DFT results

crystal & system & functional & remark & isotropic ¹⁷⁷Hf hyperfine coupling a [MHz] & axial ¹⁷⁷Hf hyperfine coupling b (A∥ = a + 2b) [MHz] \\
\hline
monoclinic HfO2 & V_O-Sr_Hf complex, charge +1, spin 1/2, on the O site with 3 Hf at a mean 2.08 Å, about C1 symmetry, nucleus: Hf with 7 O at 2.04 to 2.26 Å, 2.21 Å from the atom with the most spin & DD-PBE0 on HSE06 geometries & this charge is never the stable one; the isotropic part lacks core polarization & -12.6 & 0.35 \\